## monoclinic zirconium(IV) oxide (P2_1/c), chromium at the zirconium position, charge +1, spin 1/2, about C1 symmetry, nucleus: O with 1 Cr at 2.03 Å and 3 Zr at 2.18 to 2.55 Å, 2.03 Å from the atom with the most spin
hybrid DFT (HSE06) results
¹⁷O HFC principal value A_ii (lowest in magnitude): 3.29 MHz
oxygen-17 hyperfine interaction tensor eigenvalue with the middle absolute value: -8.50 MHz
largest-magnitude principal value of the ¹⁷O hyperfine tensor: 14.3 MHz
A_iso^core(¹⁷O): -1.81 MHz